Simulation summary

## a-Ga<sub>2</sub>O<sub>3</sub>, O atom (bonded to 3 Ga; 2.60 Å from the defect) at an O vacancy (charge +2; the missing O was bonded to 3 Ga; nearest metals Ga at 1.7 Å, Ga at 2.0 Å, Ga at 2.8 Å, Ga at 3.3 Å and Ga at 3.3 Å)
r2SCAN results
remark: such values missed their lab check; a learned potential made the glass; includes a lasting rearrangement of the glass
¹⁷O C_Q: 5.54 MHz
electric-field-gradient (EFG) asymmetry η: 0.54